Computed values

| compound | space group | method | elongation of the equilibrium shape | flatness of the equilibrium shape | share of the equilibrium shape on its main form of face [%] | mean surface energy of the equilibrium shape [J/m²] | formation energy of a 5 nm particle [eV per atom] | sphericity of the equilibrium shape |
|---|---|---|---|---|---|---|---|---|
| trigonal Sc9Tl3C2 | P-3m1 | r2SCAN+rVV10 | 1 | 1.089 | 35 | 1.61 | -0.386 | 0.95 |